Computed values

Formula, Case, Method, Remark, Result
an O vacancy with added H near the interface of amorphous SiO2 on amorphous InGaZnO4, 1.3 Å into the amorphous InGaZnO4 from interface 1, DFT-HSE06, one site in one model; one charge is only metastable; the glass itself may hold the carrier; the passivant doesn't stay bonded at the defect; includes a wider rearrangement of the stack; this method missed its lab check, transition level above valence band of amorphous InGaZnO4 (+3/+2) 3.39 eV; transition level above valence band of amorphous InGaZnO4 (+3/+1) 2.74 eV
an O vacancy with added N near the interface of amorphous Al2O3 on amorphous InGaZnO4, 1.2 Å into the amorphous Al2O3 from interface 1, TASK, one site in one model; a metastable level in HSE06; the glass itself may hold the carrier; includes a wider rearrangement of the stack; the same calculation in HSE06 missed its lab check, transition level above valence band of amorphous InGaZnO4 (+3/+2) 0.51 eV; transition level above valence band of amorphous InGaZnO4 (+2/+1) 2.23 eV